compound & symmetry & case & method & refractive index n of the film at 193 nm & k (film, λ = 193 nm) \\
\hline
Ca$_{3}$Pd$_{2}$O$_{6}$ & C2/c, no. 15 & gap: G0W0, wavelength: 193, period: 100, width: 30, height: 150 & r²SCAN with the gap of G0W0 from r²SCAN, with independent particles & 2.24 & 1.05 \\
AlSnNbO$_{6}$ & P4$_{2}$nm, no. 102 & gap: HSE06, wavelength: 193, period: 100, width: 30, height: 150 & r²SCAN with the gap of HSE06, with independent particles & 1.86 & 1.30 \\
pyrite-type MgSe$_{2}$ & Pa$\bar{3}$, no. 205 & gap: G0W0, wavelength: 193, period: 100, width: 30, height: 150 & r²SCAN with the gap of G0W0 from r²SCAN, with independent particles & 2.74 & 1.26 \\
Hg3As4O8 & P21/c & gap: own, wavelength: 193, period: 100, width: 30, height: 150 & r²SCAN+rVV10, with independent particles & 1.92 & 1.10 \\
Ni$_{2}$MnS$_{3}$ & P6$_{3}$/mmc, no. 194 & gap: G0W0, wavelength: 193, period: 100, width: 30, height: 150 & r²SCAN with the gap of VASP's G0W0 from r²SCAN, with independent particles & 2.43 & 1.50 \\
CdPt$_{3}$O$_{6}$ & Cmmm, no. 65 & gap: HSE06, wavelength: 193, period: 100, width: 30, height: 150 & r²SCAN with the gap of HSE06, with independent particles & 2.09 & 1.48 \\
InSb$_{3}$O$_{6}$ & P2$_{1}$/c, no. 14 & gap: own, wavelength: 193, period: 100, width: 30, height: 150 & r²SCAN+rVV10, with independent particles & 2.21 & 1.17 \\
YSb2O4Cl & P4212 & gap: HSE06, wavelength: 193, period: 100, width: 30, height: 150 & r²SCAN with the gap of HSE06, with independent particles & 2.60 & 1.44 \\
NiIr$_{2}$O$_{6}$ & P4$_{2}$/mnm, no. 136 & gap: HSE06, wavelength: 193, period: 100, width: 30, height: 150 & r²SCAN, with independent particles & 2.11 & 1.25 \\
KAg$_{2}$SbS$_{4}$ & I$\bar{4}$2m, no. 121 & gap: HSE06, wavelength: 193, period: 100, width: 30, height: 150 & r²SCAN with the gap of HSE06, with independent particles & 1.96 & 1.42 \\
Ni$_{2}$FeS$_{3}$ & P$\bar{6}$2m, no. 189 & gap: own, wavelength: 193, period: 100, width: 30, height: 150 & r²SCAN, with independent particles & 2.25 & 1.53 \\
NdThSbS & R3m, no. 160 & gap: HSE06, wavelength: 193, period: 100, width: 30, height: 150 & r²SCAN, with independent particles & 2.02 & 1.97 \\